Simulation summary

PtCo3Al4 (P4/mmm); GGA-PBEsol; reflectance at 589 nm: 47.63 %; RI at 589 nm: 2.583; extinction coefficient at 589 nm: 2.625; RI at 193 nm: 2.163; extinction coefficient at 193 nm: 2.332